Ca1 La1 N1 [P3m1]; HSE06; computed band gap 0.00 eV
Ag1 H2 P1 S4 [P1]; HSE06; computed least direct gap 3.58 eV; computed band gap with spin-orbit coupling 3.54 eV
Ti3P-type Nb3Si; r2SCAN; states at the Fermi level 0.60 per eV per atom
Rb2Pb3Br8 [C2/m]; r²SCAN+rVV10; formation energy -1.32 eV/atom
Ca1 F6 Mo1 [C2/m]; r²SCAN+U; field gradient Vzz (Ca) -1.83 ×10²¹ V/m²; field gradient's asymmetry (Ca) 0.04; quadrupole coupling size (Ca) 1.81 MHz; highest NQR line (Ca) 0.387 MHz; field gradient Vzz (Mo) -17.1 ×10²¹ V/m²; field gradient's asymmetry (Mo) 0.01
ordered Cs1.5Na0.5AuAs [Pm]; HSE06; computed least direct gap 1.37 eV; computed band gap with spin-orbit coupling 1.24 eV; computed least direct gap with spin-orbit coupling 1.33 eV
Np1 O6 Rb2 Tl1 [I4/mmm]; r2SCAN; volume 16.6 Å³/atom
Cu1 Pd15 Zn4 [P4/mmm]; r2SCAN; reflectance (450 nm) 62 %; reflectance (550 nm) 62 %; reflectance (633 nm) 64 %; reflectance (650 nm) 65 %
C10H14N2O4S [P-1]; HSE06; computed band gap 4.12 eV
B2 Ca2 O6 Zn1 [C2/m]; r2SCAN; hole mass (along b) 0.66 m_e; hole mass (at 11° from the normal to the ab plane) 3.7 m_e; hole mass (at 11° from a) 12 m_e
Ag1 Au1 Sb1 [F-43m]; r2SCAN; electrons per atom (filled shells, Ag 4d) 9.9; band centre from the Fermi level (filled shells, Ag 4d) -4.39 eV; electrons per atom (filled shells, Au 5d) 9.7; band centre from the Fermi level (filled shells, Au 5d) -5.02 eV; electrons per atom (filled shells, Sb 5s) 1.8; band centre from the Fermi level (filled shells, Sb 5s) -9.41 eV
Pd4 V1 W1 [P4/mmm]; r2SCAN; volume 14.8 Å³/atom
Ge2 Ir1 La1 [Immm]; r2SCAN; reflectance (450 nm) 44 %; reflectance (550 nm) 43 %; reflectance (633 nm) 43 %; reflectance (650 nm) 44 %
Br6 Cs1 Np1 V1 [P312]; r²SCAN+U; computed band gap 2.70 eV
body-centered cubic V; r2SCAN; mean Bader basin volume (V) 13.3 Å³
Sr3In2Si4 [C2/m]; r2SCAN; resistivity times mean free path along worst axis 156 ×10⁻¹⁶ Ω m²